First-principles data

At the DD-PBE0 on HSE06 geometries level, W on Hf's site in HfO2 in Pca21 (charge -2, spin 1, about C1 symmetry, nucleus: Hf with 7 O at 2.05 to 2.24 Å, 3.39 Å from the atom with the most spin) (remark: hardly checked against measurements for such a metal; this charge is never the stable one; the electron may be partly the host's own; the isotropic part lacks core polarization) shows an isotropic component of the ¹⁷⁷Hf hyperfine tensor of 14.0 MHz and a dipolar ¹⁷⁷Hf hyperfine coupling constant T (A∥ = a_iso + 2T) of -0.36 MHz.
According to transition-state theory on ωB97M-V//r2SCAN+rVV10, the etch step NF3(g) → F (on 1 Ga) + NF2 (on 1 P) (NF3 breaking its N-F bond) on bare GaP(110) surface (periodic surface cell, 1.25 nm² in area) (remark: not checked against measurements) has a log10 of the rate per vacant site in s⁻¹ for barrier crossing from the gas phase, 1 Torr and 25 °C of -0.2, a log10 of the rate per vacant site in s⁻¹ for barrier crossing from the gas phase, 1 Torr and 250 °C of 0.9, a log10 of the rate per vacant site in s⁻¹ for barrier crossing from the gas phase, 1 Torr and 600 °C of 1.7, a log10 of the first-order rate constant in s⁻¹ for reaction of the adsorbed reactant at 25 °C of 6.7, a log10 of the first-order rate constant in s⁻¹ for reaction of the adsorbed reactant at 250 °C of 9.2 and a log10 of the first-order rate constant in s⁻¹ for reaction of the adsorbed reactant at 600 °C of 10.6.
According to LAK with a full core hole on r2SCAN geometries, an O atom (neighbours Zn at 1.95 Å (which has 3 O), Zn at 1.95 Å (4 O), In at 2.08 Å (5 O); 3.38 Å from the defect) at an O vacancy (charge 0; the missing O was bonded to 1 In, 1 Ga and 2 Zn; nearest metals In at 1.9 Å, Zn at 2.0 Å, Zn at 2.2 Å, Ga at 2.3 Å and Zn at 3.6 Å) in InGaZnO4 in a low-density amorphous state at 5.53 g/cm³ (remark: such values missed their lab check; a learned potential made the glass) has a defect-induced shift of the same atom's O K-edge onset of -1.27 eV and an O K-edge NEXAFS centroid shift referenced to the same atom without the defect of -0.03 eV.
At the transition-state theory with Eckart tunneling on CCSD(T)//ωB97X-D3(BJ) level, the gas-phase protolysis Si(OCH3)(OH)3 + H2O → Si(OH)4 + CH3OH (remark: the same calculation in ωB97M-V missed its lab check on rates) shows a log₁₀ of the rate coefficient in cm³ molecule⁻¹ s⁻¹ at 100 °C in the high-pressure limit of -26.6, a log₁₀ of the rate coefficient in cm³ molecule⁻¹ s⁻¹ at 200 °C in the high-pressure limit of -24.1, a log₁₀ of the rate coefficient in cm³ molecule⁻¹ s⁻¹ at 300 °C in the high-pressure limit of -22.5 and a log₁₀ of the rate coefficient in cm³ molecule⁻¹ s⁻¹ at 400 °C in the high-pressure limit of -21.3.
At the DD-r2SCAN level, Hf(Ga)–V(Ga) in β-gallium(III) oxide (4-fold O-coordinated Ga site (mean distance 1.84 Å) and 4-fold O-coordinated Ga site (mean distance 1.84 Å), total magnetic moment 2 μB for q = +2 and 1 μB for q = +1) (remark: one charge is never the lowest (negative U); the pair isn't bound at some charges) shows a charge-state transition level (+/2+) referenced to the VBM of 1.98 eV and a charge-state transition level (+/2+) under the CBM of 3.56 eV.
At the r2SCAN with half a core hole level, the mean spectrum of 56 random O atoms in amorphous In-Zn oxide (In:Zn = 1:1) (defect-free, 1 eV broadening, energy scale calibrated to ZnO's measured peak) (remark: not checked against measurements; a learned potential made the glass) shows an O K-edge XANES peak height (absolute cross section, peak 1 of 2) of 0.93 Mb and an oxygen K-edge photoabsorption cross section at peak 2 of 2 of 0.91 Mb.
At the r2SCAN-D4//ωB97X-D3(BJ) level, the gas-phase ligand-exchange reaction Co(CH2CHCH2)(CO)3 + BCl3 → CoCl(CO)3 + BCl2CH2CHCH2 (remark: not checked against measurements; part of the path wasn't followed, so the barrier may be higher) shows an enthalpy change at 298 K from the separated reactants to the singlet activated complex of step 1 of 2 of 99.5 kJ mol⁻¹.
According to r2SCAN+rVV10, initially bare α-MoO3(010), after replacing 7.0 O per nm² by S (1.29 nm² cell) (remark: the slab may be too thin) has a highest occupied state of the slab's upper half relative to the vacuum level of -7.23 eV and an E_LUMO − E_vac for the upper half of the slab of -5.24 eV.
According to DD-PBE0 on HSE06 geometries, Ga(Hf)–Ta(Hf) in ordered Hf0.5Zr0.5O2 in Pc, monoclinic (polar orthorhombic phase, Hf and Zr in alternate (001) planes, charge -1, spin 1/2, about C1 symmetry, nucleus: Zr with 7 O at 2.03 to 2.29 Å, 3.44 Å from the atom with the most spin) has a Voronoi spin population of the atom of 0.011 electrons.
According to harmonic transition-state theory on optB88-vdW//rev-vdW-DF2, the reaction Rh(CH2CHCH2)(CO)2* → Rh(CH2CHCH2)(CO)* + CO* on Si-terminated MnP-type RhSi(011) (axes b < a < c) precovered with 12.6 H per nm² (slab area 1.58 × 10⁻¹⁴ cm² per cell) (remark: the same calculation in rev-vdW-DF2 missed its lab check on clean surfaces' barriers; the layer rearranges into a higher form than its reference, and a lower one may exist; the surface itself rearranges; no saddle was found on the path; may be too fast, as any rise to the separated fragments isn't counted) has a log10 of the rate constant of the forward reaction in s⁻¹ at 200 °C of 2.7, a log10 of the rate constant of the forward reaction in s⁻¹ at 300 °C of 4.7 and a log10 of the rate constant of the forward reaction in s⁻¹ at 400 °C of 6.0.
At the r2SCAN+rVV10//rev-vdW-DF2 level, AlH(CH3)2(ads) → AlH(CH3)(ads) + CH3(ads) on IrAl(110) (Al/Ir termination, Al precoverage 3.9 nm⁻²) (slab area 1.02 × 10⁻¹⁴ cm² per cell) (remark: the same calculation in rev-vdW-DF2 missed its lab check on clean surfaces' barriers; the saddle is mainly another motion than the bond's breaking) shows an ETS − E(gas-phase reactant) of -1.48 eV.
According to optB88-vdW//rev-vdW-DF2, the reaction ScCp2Cl* → ScCp2* + Cl* on Al/Sc-terminated Al3Sc(111) precovered with 6.9 Cl per nm² (slab area 2.03 × 10⁻¹⁴ cm² per cell) (remark: the same calculation in rev-vdW-DF2 missed its lab check on clean surfaces' barriers; an adsorbed state may be short-lived; the barrier may be too high, as the path starts above the reactants' lowest state) has an activation energy from the adsorbed reactant of 0.93 eV.
At the CCSD(T) with measured sublimation enthalpies level, Rh(s) formation from RhF6(g) and 3 Zn(C2H5)2(g) with 3 ZnF2(g), 3 C2H4(g) and 3 C2H6(g) as by-products shows a reaction enthalpy at 298 K of -11.38 eV.
According to RPBE on r2SCAN+rVV10 geometries, a shorted capacitor of wurtzite Al0.75Y0.25N (0001) between N-ended HfN(111) electrodes (8 cation planes thick, ordered alloy with zigzag chains of the rarer cation, rock-salt HfN strained to fit the film, abrupt single-domain model) (remark: the same calculation in HSE06 missed its lab check; an electrode reconstructed) has an electron barrier height for polarization directed away from the interface of 2.18 eV, an electron Schottky barrier height with polarization pointing toward the interface of 1.44 eV, a hole barrier height for polarization directed away from the interface of 0.71 eV and a p-type SBH (polarization into the interface) of 1.46 eV.
According to harmonic transition-state theory on r2SCAN+rVV10//rev-vdW-DF2, the reaction Co(tmeda)(C2H5)Cl* → Co(tmeda)Cl* + C2H5* on Co(0001) (tmeda: tetramethylethylenediamine) (remark: the same calculation in rev-vdW-DF2 missed its lab check on barriers; a pose with a barely broken bond is lower; the path may rise further; the barrier may be far too high, as the path may not begin at the reactant's lowest pose; only an estimate, as no saddle converged) has a 300 °C reverse rate constant per site at unit coverages, log10(k/s⁻¹) of -7.5.
At the LAK ΔSCF on r2SCAN geometries level, a Zn atom (neighbours O at 1.90, 1.92, 2.04 and 2.20 Å; nearest metal Zn at 2.90 Å; 3.39 Å from the defect) at an O vacancy (charge +2; the missing O was bonded to 1 In, 2 Ga and 1 Zn; nearest metals Ga at 2.1 Å, Ga at 2.3 Å, In at 2.7 Å, Ga at 3.0 Å and Zn at 3.0 Å) in a-InGaZnO (In:Ga:Zn = 2:1:1) (remark: not checked against measurements; a learned potential made the glass; includes a lasting rearrangement of the glass; without the cell's charged background, about 0.2 eV higher per unit of positive charge) shows an EB(Zn 2p) − ⟨EB(Zn 2p, defect-free film)⟩ of 0.43 eV.
According to r2SCAN+rVV10, the point defect K(In) in indium antimonide has a d_min(K–Sb), q = 0 of 3.19 Å and an off-center displacement of K (charge state 0) of 1.64 Å.
At the DD-PBE0 on HSE06 geometries level, Tc on Ga's site in wurtzite GaN in P63mc (charge +2, spin 1, about C3v symmetry) shows a spin population summed over all Ga atoms of 0.16 electrons, a spin population summed over all N atoms of 0.43 electrons and a spin population summed over all Tc atoms of 1.42 electrons.
At the HISS level, a vacancy of Ge next to a vacancy of Ge in diamond-cubic Ge in Fd-3m (net spin 1 μB at charge -1 and 2 μB at charge -2) (remark: the spin is unsure) shows an offset ΔQ of the potential energy curve minima for charge states -1 and -2 of 3.29 amu^½ Å and a largest atom displacement on changing charge state, -1/-2 of 0.30 Å.
At the HSE06 hybrid DFT level, N(O)–Na(i) in α-quartz silica in P3221, trigonal (charge +1, spin 1/2, about C1 symmetry, nucleus: Na with 5 O at 2.16 to 2.53 Å and 1 N at 2.43 Å, part of the defect, 2.43 Å from the atom with the most spin) (remark: the isotropic part lacks core polarization) shows a ²³Na A-tensor eigenvalue with the smallest absolute value of -3.31 MHz, an A(²³Na) principal component of intermediate magnitude of -5.22 MHz and a principal ²³Na hyperfine coupling constant (largest in magnitude) of -5.69 MHz.
At the r2SCAN meta-GGA level, an O atom (of a hydroxyl; neighbours In at 2.18 Å (which has 4 O), In at 2.23 Å (6 O), In at 2.32 Å (7 O); H at 0.980 Å; 0.98 Å from the defect) at interstitial H (charge -1; as a hydroxyl; nearest metals In at 2.6 Å, In at 2.8 Å, In at 2.8 Å, In at 2.8 Å and Ga at 2.8 Å) in amorphous In-Ga-O with In:Ga = 2:1 (remark: such values missed their lab check; a learned potential made the glass; metals trap two of the electrons, and in HSE06 such forms are almost never as stable as charge +1; includes a lasting rearrangement of the glass) shows a C_Q (e²qQ/h) of ¹⁷O of -5.81 MHz and an EFG tensor asymmetry of 0.61.
At the DD-PBE0 on HSE06 geometries level, Ga on As's site next to N on As's site in zinc-blende GaAs in F-43m (charge 0, spin 1, about Cs symmetry, nucleus: N with 4 Ga at 2.04 to 2.06 Å, part of the defect, 3.96 Å from the atom with the most spin) (remark: the ground state is unsure) shows an a_iso(¹⁴N) of -0.59 MHz, a dipolar hyperfine coupling T of ¹⁴N (A∥ = A_iso + 2T) of -0.10 MHz, an e²Qq/h (¹⁴N) of -0.50 MHz and a Voronoi spin population of the atom of -0.002 electrons.
According to HSE06-D3(BJ)//r2SCAN+rVV10, the reaction Al(THF)* + 3 F* → Al vacancy + AlF3(THF)(g) at a top Al atom (originally bonded to 3 F and 3 O) on (0001) surface of fluorinated α-Al2O3, 10.2 F atoms/nm² (rebuilt surface geometry, in-plane cell area 1.37 nm²) (remark: not checked against measurements; the surface has many rebuilt forms, and lower ones may exist) has a desorption energy of the volatile etch product of 5.13 eV.
According to r2SCAN+rVV10, a single W adatom on Mo(110) with Ru in a quarter of its top layer (remark: the added element's arrangement is assumed) has a shortest interatomic distance to Mo at the top of the lowest hopping barrier of 2.31 Å, a zTS − z_top(clean) for the lowest-barrier hop of 1.77 Å, a net Bader charge at the saddle point of the lowest-energy hopping path of -0.10 e and an abs(ms) of the adatom from Hirshfeld partitioning, saddle point of the lowest-barrier hop of 0.00 μB.
At the r2SCAN ΔSCF level, Be(C)–O(C) in carbon in Fd-3m, cubic (charge 0, atom: C with 3 C at 1.51 to 1.52 Å and 1 Be at 1.63 Å, 1.6 Å from the defect) (remark: such values missed their lab check; one k-point can split like atoms by about 0.3 eV) shows a C 1s core-level binding energy shift from the defect-free crystal of -2.56 eV, an initial-state component of the carbon 1s XPS chemical shift, referenced to the defect-free host of -2.69 eV and a ΔEB(C 1s) due to final-state effects (vs. the pristine host) of 0.13 eV.
According to ωB97X-D3(BJ), the gas-phase formation of Mo(OH)2F4 and HF from Mo(OH)F5 and H2O by protonolysis has a S(products) − S(reactants) at 298 K and 1 bar of -18.8 J/(mol K) and a zero-point vibrational energy contribution to the heat of reaction of -0.6 kJ mol⁻¹.
According to r2SCAN meta-GGA, an O atom (bonded to 1 Ga and 3 Zn; 2.66 Å from the defect) at an O vacancy holding two H (charge 0; as two H on metals; the missing O was bonded to 4 Zn; nearest metals Zn at 2.0 Å, Zn at 2.1 Å, Zn at 2.4 Å, Zn at 2.8 Å and Zn at 2.9 Å) in amorphous Ga-Zn-O with Ga:Zn = 1:5 (remark: not checked against measurements; a learned potential made the glass; includes a lasting rearrangement of the glass; with the core hole its sign may differ) has an initial-state O 1s binding energy relative to the average for oxygen in the defect-free film of 0.10 eV and an O 1s binding energy shift in the initial-state approximation, relative to the same atom without the defect of -0.72 eV.
At the HSE06 hybrid DFT level, Ti on Mg's site in MgZn3Se4 in P-43m (an ordered alloy) (remark: this method missed its lab check on levels) shows an E_ZPL (hole capture, initial charge 0) of 1.56 eV, a reorganisation energy λ for hole capture by a centre of charge 0 of 0.31 eV, a mean phonon energy ħω for hole capture at q = 0 of 24 meV, a S (Huang–Rhys, lower bound) for h⁺ capture at q = 0 of 12.9, a classical nonradiative hole-trapping barrier (defect charge 0 before capture) of 1.24 eV and a PL band maximum ħω_max for radiative capture of a VBM hole in charge state 0 of 1.25 eV.
According to DFT-LDA, Pca2₁ HfO2 with 6.25% Al on cation sites and 3.12% H on anion sites (at zero stress, single quasirandom Hf30Al2O62H2 supercell without domain walls, tensor axes: 1 long axis, 3 along P (P = 0 in fluorite)) (remark: not checked against measurements) has a stiffness tensor element c11 of 390 GPa, a stiffness tensor element c22 of 394 GPa, a stiffness tensor element c33 of 378 GPa, a stiffness tensor element c23 of 133 GPa, a stiffness tensor element c13 of 124 GPa and a stiffness tensor element c12 of 155 GPa.
At the r2SCAN+rVV10 level, one F atom on free-standing monolayer 1H-WS2 with a double S vacancy spanning both faces at minimum separation (transition-state structure for through-plane transport) (remark: bonds of the sheet break open) shows a distance from the midplane of the sheet of 0.00 Å, a F Bader charge of -0.79 e, a m_F within the PAW augmentation sphere of 0.02 μB, a distance d(F–W) from the guest F to the sheet's closest W of 2.10 Å, a maximum atomic displacement in the sheet of 0.47 Å and a deformation energy E_def of the sheet of 3.17 eV.
According to r2SCAN meta-GGA, a Zn atom (bonded to 4 O; 1.94 Å from the defect) at an O vacancy (charge 0; the missing O was bonded to 1 Ga and 2 Zn; nearest metals Ga at 1.5 Å, Zn at 1.5 Å, Zn at 1.9 Å, Ga at 3.0 Å and Zn at 3.3 Å) in amorphous Ga-Zn-O with Ga:Zn = 1:2 (remark: such values missed their lab check; a learned potential made the glass; the sign means little, as η is near 1) has a ⁶⁷Zn quadrupole coupling C_Q (eQV_zz/h) of -18.6 MHz and an EFG tensor asymmetry of 0.97.
At the RPBE//rev-vdW-DF2 level, adsorbed SiHCl2 on tetragonal WSi2(112) (Si termination, 12.9 O/nm² preadsorbed) (slab area 1.24 × 10⁻¹⁴ cm² per cell) (remark: the same calculation in rev-vdW-DF2 missed its lab check on clean surfaces; the surface itself rearranges; an adsorbed state may be short-lived; may include a further rebuilding of the surface) shows an E_ads − E_ads(clean surface), positive if weaker of 1.05 eV.